A surface W atom (bonded to 10 W, and to 3 C of the adsorbate; level with the adsorbate-free surface's top heavy atom) beside intact adsorbed PhSH on clean (110) surface of tungsten (adsorbate coverage of 0.88 per nm²) was studied in r²SCAN on r²SCAN+rVV10 geometries (remark: at best metastable, as a reacted form is lower), where its ground-state Bader charge of W equals 0.34 e and its Bader atomic charge q(W) in the core-hole final state, hole charge counted equals -0.26 e. Within HSE06 hybrid DFT, a lithium atom occupying a silicon lattice site in beta-trisilicon tetranitride is found to have a zero-phonon line for electron capture in charge state -2 of 3.53 eV, a reorganisation energy λ for electron capture by a centre of charge -2 of 0.91 eV, an average phonon energy for electron capture in charge state -2 of 98 meV, a HR factor S, lower limit (e⁻ capture, charge state -2) of 9.3, a classical energy barrier to non-radiative electron capture by the defect in charge state -2 of 1.88 eV and an emission peak energy for radiative electron capture in charge state -2 of 2.62 eV.